DFT results

rev-vdW-DF2//r2SCAN+rVV10 run on NO on the chlorinated monoclinic HfO2 (-111) surface (Cl: 2.3 terminal, 6.9 bridging per nm²), adsorbed without dissociation, 0.76/nm² (remark: not checked against measurements) finished: adsorption energy E_ads (negative = exothermic) = -0.18 eV